Crystal & Case & Method & Remark & Log10 of the rate constant of crossing the barrier in s⁻¹ (from the start of the path, 400 °C) & Log10 of the rate constant of crossing the barrier in s⁻¹ (from the start of the path, 600 °C) & Log10 of the rate constant of crossing the barrier in s⁻¹ (from the start of the path, 800 °C) & Log10 of the rate constant of crossing the barrier in s⁻¹ (from the start of the path, 1000 °C) \\
\hline
otherwise H-covered Si(110) & reaction CH3* + H* → CH4(g) (recombinative desorption) at two top atoms that surface each other across a trough (Si-CH3 and Si-H), 1.25 nm² cell & transition-state theory on RPBE//r²SCAN+rVV10 & r2SCAN+rVV10 missed its lab check on barriers & -7.1 & -2.4 & 0.5 & 2.6 \\